r²SCAN run on interstitial O at the Si₀.₅Ge₀.₅/Si(111) interface, sheet concentration of 1.95×10¹⁴ atoms/cm² (remark: the alloy is an ordered stand-in) finished: energy relative to the main interface site (as an interstitial, in the interior of Si) = 0.29 eV, energy relative to the main interface site (as an interstitial, in the interface) = 0.00 eV, energy relative to the main interface site (as an interstitial, in the interior of Si0.5Ge0.5) = -0.02 eV
r²SCAN+rVV10 with HSE06 band edges run on P-3m1 HfS2(0001) on C2/m AlNbO4(001) finished: valence offset (film less substrate) = 1.40 eV, conduction offset (film less substrate) = -1.86 eV
r²SCAN+rVV10 run on tetragonal LaOBr (001) on cubic Ta (110) (remark: this method missed its lab check) finished: static permittivity of the film's bulk crystal along the normal = 11.1, electronic permittivity of the film's bulk crystal along the normal = 4.27
r²SCAN+rVV10 run on cubic Au (100) on rhombohedral CuAlO₂ (011̄2) finished: shortest distance across = 2.78 Å, interface dipole = 0.73 eV